DFT results

| crystal | system | theory | remark | result |
|---|---|---|---|---|
| atomic molybdenum on the Mo(110) surface precovered with carbon at 8.9 atoms/nm² | simulation cell of 1.12 nm² in the surface plane | optB88-vdW//rev-vdW-DF2 | the same calculation in rev-vdW-DF2 missed its lab check on clean surfaces; the surface itself rearranges; the layer rearranges into a lower form than its reference; may include a further rebuilding of the surface | formation energy (against Mo(s)) -0.09 eV; change in adsorption energy from the clean surface (positive if weaker) -1.11 eV |
| hydrogen-occupied oxygen vacancy (one H) in amorphous In<sub>2</sub>O<sub>3</sub> | mean over 8 sites with 3 In around the site, Fermi level at the conduction band minimum, against ½O2 and ½H2 | HSE06 hybrid DFT | a learned potential made the glass; not checked against measurements | formation energy (charge +1) 2.24 eV |
| O interstitial in amorphous In-Ga-Zn-O (In:Ga:Zn = 2:1:3) | at a site where it rests at charge 0 as a peroxide ion, with O bonded to Zn at 2.14 Å, In at 2.27 Å, In at 2.34 Å, and O bonded to Zn at 2.06 Å, Zn at 2.07 Å, Ga at 2.23 Å, Fermi level at the conduction band minimum, against ½O2 | HSE06 hybrid DFT | a learned potential made the glass; not checked against measurements, and a related check on crystals missed; one site in one model | formation energy (charge 0) 0.03 eV |
| CHCCHCHCC adsorbed on the Ru (10-11) facet | - | RPBE//rev-vdW-DF2 | the same calculation in rev-vdW-DF2 missed its lab check | formation energy (against CH4(g) and H2(g)) 7.14 eV |